Simulation summary

ScAlTe3 [P3m1, #156] / HSE06 hybrid DFT / computed lowest direct band-gap energy E_dir: 1.203 eV
ordered In0.25Sc0.75N [Pmm2, #25], under biaxial strain of +2% in the (001) plane / HSE06 hybrid DFT / computed lowest direct band-gap energy E_dir: 2.411 eV